| Crystal | Symmetry | System | Theory | Remark | a_iso(⁹¹Zr) [MHz] |
|---|---|---|---|---|---|
| monoclinic ZrO2 | - | In substitutional on Zr, charge 0, spin 1/2, about C1 symmetry, nucleus: Zr with 7 O at 2.06 to 2.28 Å, 2.13 Å from the atom with the most spin | PBEsol on HSE06 geometries | a lower, rearranged state exists; the isotropic part is numerically unsure by about 3 MHz; the isotropic part lacks core polarization | 6.95 |
| ZrHfO4 | Pc | defect pair of a H interstitial and a W substitutional on Hf, polar orthorhombic phase, Hf and Zr in alternate (001) planes, charge -1, spin 1, about C1 symmetry, nucleus: Zr with 7 O at 2.04 to 2.26 Å, 3.41 Å from the atom with the most spin | PBEsol on HSE06 geometries | hardly checked against measurements for such a metal; the isotropic part is numerically unsure by about 3 MHz; the isotropic part lacks core polarization | -8.01 |